Simulation summary

compound	space group	method	bulk modulus B_0 [GPa]
beta-NdIr₂Si₂	-	DFT-r2SCAN	186
AsPO₅	#19	DFT-r2SCAN	120
FeCo₄Al₃	#229	DFT-r2SCAN	202
Ga7Te10	R32	r²SCAN+rVV10	25